optB88-vdW gives a film with its surfaces parallel to the (110) planes of strontium palladium germanide Sr₃Pd₂Ge₄ (about 8 Å thick (on the ordered crystal's own axes), with Ni for the outermost Pd) a work function φ of 3.53 eV.
DFT-r2SCAN predicts that Fe substituting for Si in C40 CrSi2 (space group P6222) (1 in 18) has a substitutional energy of 1.11 eV.
r2SCAN+rVV10 gives Pb(In) in indium cobalt fluoride InCoF₆ (space group R-3) (1 in 4) a net spin magnetic moment per cell of 15 Bohr magnetons and a largest atomic spin magnetic moment of 3.114 Bohr magnetons.
DFT-r2SCAN gives a neutral O vacancy (site 3 of 3) in BaCrSeO6 (space group C2) (27-atom cell) a net spin magnetic moment per cell of 4.001 Bohr magnetons and a largest atomic spin magnetic moment of 1.979 Bohr magnetons.
DFT-PBEsol predicts that v(O)[0] (site 2 of 2) in lanthanum nickel gallium oxide La₂NiGaO₆ (space group C2/m) (40-atom cell) has a mean radial displacement of the defect's first coordination shell (positive outward) of -0.059 Å and a maximum host-atom displacement Δr_max of 0.336 Å.
DFT-PBEsol predicts that v(O)[0] (site 1 of 3) in strontium titanium lead oxide Sr₂TiPbO₆ (space group P2₁/c) (40-atom cell, from the pure elements) has an E_form of 2.28 eV.
EAM (force field) gives the (110) surface of TiPtCuAl (space group F-43m) (6.5 Å film) a surface energy γ of 1.56 J m⁻².
DFT-r2SCAN predicts that v(Pd)[0] (site 1 of 5) in intermetallic ZrPd₁₄In (space group P4/mmm) (32-atom cell, from the pure elements) has an E_form of 1.55 eV.
EV93 gives a (001) slab of lanthanum iron fluoride LaFeF₆ (space group Fm-3m) (4.3 Å film) a magnetic moment of 0.62 μB per atom.
HSE06+D3(BJ) predicts that In3Ga5Se6S2 (space group P3m1) has a calculated widest gap in the density of states around E_F of 1.308 eV and a calculated energy separation between the highest filled and lowest empty states of 1.308 eV.
DFT-r2SCAN predicts that triclinic CuO₄W(100) surface (13.9 Å film) (remark: not the ground state) has a magnetic moment of 0.17 μB per atom.
rev-vdW-DF2 gives AsF₁₀Ge₂Sb (space group P1) an atomic volume of 15.8 Å³ per atom.
DFT (LDA) predicts that AgSSeY (space group R-3m) has an E_form of -1.33 eV atom⁻¹.
DFT (LDA) gives a nanosheet of lithium cadmium iodide LiCdI₃ (space group C2/m) (2 layers) a calculated bandgap of 2.50 eV.
DFT-r2SCAN gives Y(V) in MAX-phase CGaV₂ (25% Y) (remark: doubtful: the average over energy may be far from the value at the Fermi level itself, and can even change the other way) a DOS near E_F (about ±0.4 eV) of 0.536 states/eV per atom.
DFT (LDA) predicts that Mn(Sc) (site 3 of 5) in ordered Sc₃Ga₀.₂₅Al₀.₇₅ (space group P4/mmm) (1 in 24) (remark: doubtful: it includes the strain energy of another functional's geometry) has a substitutional energy of 1.03 eV.
DFT-PBEsol predicts that GaAl4P2As3 (space group R3m) has a bulk modulus of 77 GPa.
SevenNet-0+D3(BJ) (machine-learned potential) predicts that the (010) surface of MgOsO4 (space group Cmmm) (9.7 Å film) has a surface energy γ of 0.72 J m⁻².
DFT (LDA) gives Ag₂InSSe₂(010) surface (space group Cc) (12.5 Å film) a work function φ of 5.87 eV.
DFT-r2SCAN predicts that Sb substituting for Nb (site 1 of 2) in Ti3Nb2VN6 (space group Pmm2) (1 in 8) has a DOS near E_F (about ±0.4 eV) of 0.446 states/eV per atom.
DFT-HSE06 gives Cl(S) (site 1 of 3) in wurtzite-stannite CdCu₂S₄Si (1 in 16) (remark: doubtful: it includes the strain energy of another functional's geometry) a substitutional energy of 1.94 eV.
HSEsol gives Li(Pd) (next to 2 Au and 10 Pd) in intermetallic Pd₇Au (space group Fm-3m) (1 in 28) a DOS near E_F (about ±0.4 eV) of 1.010 states/eV per atom.
HSE03 predicts that intermetallic Co₂Pt₂NiAl(110) surface (space group P4mm) (7.6 Å film) has a calculated bandgap of 0.00 eV.
HSEsol gives intermetallic InBi (space group P4₂/mnm) a calculated bandgap of 0.00 eV.